Simulation summary

At the r²SCAN level, an O atom (bonded to 3 In and 1 Zn; 2.46 Å from the defect) at an O vacancy holding one H (charge -1; as H on metal; the missing O was bonded to 1 In, 1 Ga and 2 Zn; nearest metals Zn at 1.7 Å, Zn at 1.8 Å, Ga at 1.8 Å, In at 2.6 Å and Zn at 3.3 Å) in amorphous InGaZnO4 (cooled at 270 K/ps) (remark: such values missed their lab check; a learned potential made the glass; it may ionize in a larger cell; metals trap two of the electrons, and in HSE06 such forms are almost never as stable as charge +1; the sign means little, as η is near 1) shows a C_Q(¹⁷O) of -2.48 MHz and an EFG asymmetry parameter η of 0.91.